Simulation summary

Sr3BSbO3 in P6_3/mmc; PBEsol; static dielectric constant: 12.1
RbK3Zn2As2H2 in Pm, -1.2% uniaxial strain along [001]; PBEsol; static dielectric constant: 10.3
CaAgSbO4 in I-4; r²SCAN; static dielectric constant: 8.0
K3AgBr3I in Cm; r²SCAN; static dielectric constant: 5.8
Ba4Li3AgAs4 in Imm2; r²SCAN (remark: doubtful); static dielectric constant: 22.0
Ti2Ge5C7 in R3m, +2.4% biaxial strain in the (0001) plane, other dimensions held; r²SCAN; static dielectric constant: 15.5
Sn2GeSiO8 in Cmmm; PBEsol; static dielectric constant: 13.3
CsKAuP in P2_1/m; PBEsol (remark: doubtful); static dielectric constant: 13.9
InGa6P7 in R3m, at 6 GPa; PBEsol (remark: doubtful); static dielectric constant: 12.2
Mg4ZnCdS6 in C2/m, at 5 GPa; PBEsol; static dielectric constant: 17.8
SiO2 in C222_1; r²SCAN; static dielectric constant: 3.8 [observed: SiO2 (amorphous, fused quartz): static permittivity = 3.78 (at 1 kHz)]
BaTiO3 in R-3, on the lattice of BaZrO3; PBEsol; static dielectric constant: 31.4 [observed: unstrained BaTiO3 (perovskite): static permittivity = 1700 (ceramic, 298 K, at 2200 Hz)]
SrGaAlTeSe3 in Aem2; r²SCAN; static dielectric constant: 10.3
RaPbSeO6 in P312, on the lattice of RaPbTeO6; r²SCAN; static dielectric constant: 14.5
Zn5S3Te2 in Imm2; PBEsol (remark: doubtful); static dielectric constant: 10.6
Sr2GeO4 in Ama2; r²SCAN; static dielectric constant: 12.7